Simulation summary

Crystal; Space group; Functional; Result
tetragonal Ac2 O10 Ra1 Sn3; P4/mmm, tetragonal; HSE; volume 15 Å³ per atom
monoclinic F1 O2 Te1 Tl1; Cm, monoclinic; r²SCAN; "density 6.31 g/cm³; energy above competing phases 95 meV/atom; cohesive energy 3.48 eV/atom"